Simulation summary

Q: What does r2SCAN+U give for Ba3NbV2O9 (Cm)?
A: The net magnetic moment is 0.00 μB/atom.

Q: What does HSE06 give for rhombohedral Tl2SrMgCl6 (R-3)?
A: The computed least direct gap is 5.27 eV, the computed band gap with spin-orbit coupling is 4.96 eV and the computed least direct gap with spin-orbit coupling is 4.96 eV.